{"formula": "BaSrCu2S2F2", "sg": "P4mm", "xc": "DFT-r2SCAN", "remark": "signs depend on the cell's orientation", "electrons' part of the Pockels coefficient (r13) [pm/V]": 0.70, "electrons' part of the Pockels coefficient (r33) [pm/V]": 0.03, "electrons' part of the Pockels coefficient (r51) [pm/V]": 0.96}
{"formula": "NiAs-type IrSb", "xc": "DFT-r2SCAN", "resistivity at 300 K [μΩ cm]": 23}
{"formula": "BaSe", "sg": "Pm-3m", "xc": "r2SCAN and r2SCAN+rVV10", "electronic permittivity": 6.16, "ionic permittivity": 17.6, "refractive index": 2.48, "birefringence": 0.000, "reflectance below the gap": 0.181, "electronic polarisability [Å³ per formula unit]": 9.32, "expt.": "BaSe (B1, Fm-3m): refractive index 2.268 (at 589 nm); BaSe (rock-salt, Fm-3m): electronic permittivity 4.97"}
{"formula": "beta-CuB4O7", "xc": "DFT-r2SCAN", "rms displacement along one axis at 298 K (Cu) [Å]": 0.063, "rms displacement along one axis at 298 K (B) [Å]": 0.057, "rms displacement along one axis at 298 K (O) [Å]": 0.059}
{"formula": "jervisite (NaScSi2O6)", "xc": "DFT-r2SCAN", "rms displacement along one axis at 0 K (Na) [Å]": 0.068, "rms displacement along one axis at 0 K (Sc) [Å]": 0.040, "rms displacement along one axis at 0 K (Si) [Å]": 0.040, "rms displacement along one axis at 0 K (O) [Å]": 0.056}
{"formula": "NaNb3O8", "sg": "Pmmn", "xc": "DFT-r2SCAN", "highest polar longitudinal frequency [cm-1]": 1003}
{"formula": "La2NiPtO6", "sg": "P21/c", "case": "at 300 K", "xc": "r2SCAN+U", "median free path (heat carriers) [nm]": 47, "median speed (heat carriers) [km/s]": 2.7, "median lifetime (heat carriers) [ps]": 15}
{"formula": "CsMgPO4", "sg": "P2_1/c", "xc": "DFT-r2SCAN", "rms displacement along one axis at 0 K (Cs) [Å]": 0.050, "rms displacement along one axis at 0 K (Mg) [Å]": 0.052, "rms displacement along one axis at 0 K (P) [Å]": 0.045, "rms displacement along one axis at 0 K (O) [Å]": 0.071}
{"formula": "Cs2S2", "sg": "Immm", "xc": "r2SCAN+rVV10", "remark": "without LO-TO splitting", "highest zone-center phonon frequency [cm⁻¹]": 486}
{"formula": "Sr3CaS4", "sg": "Cmmm", "case": "electrons", "xc": "r2SCAN with spin–orbit coupling", "highest power factor over relaxation time (300 K) [×10¹⁰ W/(m K² s)]": 11, "highest power factor over relaxation time (600 K) [×10¹⁰ W/(m K² s)]": 29, "highest power factor over relaxation time (900 K) [×10¹⁰ W/(m K² s)]": 55}
{"formula": "Zn3BeSe4", "sg": "P-43m", "xc": "DFT-r2SCAN", "strongest infrared line [cm-1]": 446, "strongest infrared line's intensity [km/mol]": 1155, "total infrared intensity [km/mol]": 2110, "highest polar longitudinal frequency [cm-1]": 469}
{"formula": "YPdIn", "sg": "P-62m", "xc": "DFT-r2SCAN", "mean phonon frequency (Y) [cm-1]": 122, "mean phonon frequency (Pd) [cm-1]": 108, "mean phonon frequency (In) [cm-1]": 113}